Computed values

With r²SCAN+rVV10, we obtain for the reaction Si-N + HCl → Si-Cl + H-N of one molecule with one Si-N bond in a-Hf2Si2O5N2 (at one 1.75 Å bond picked for a low transition state, with the attacked Si bonded to 2 O and 2 N, and the leaving N to 3 Si at angles of 110° and 120° to the bond) (remark: this method missed its lab check on reaction energies; a learned potential made the glass; other bonds change too; the search is unsure in glasses with a metal; the attacked bond doesn't fully break) a Gibbs free energy of reaction at 25 °C with each gas at 1 bar of 1.07 eV, a Gibbs free energy of reaction at 400 °C with each gas at 1 bar of 1.68 eV and a Gibbs free energy of reaction at 900 °C with each gas at 1 bar of 2.48 eV.